{"compound": "Cr diffusion in bulk hcp Ru", "method": "DFT-PBEsol", "remark": "the same calculation in r2SCAN missed its lab check", "energy of the substitutional Cr above the most stable state of Cr there [eV]": 0.00, "energy of the pair of substitutional Cr and a vacancy on Ru sites above the most stable state of Cr there [eV]": 3.08}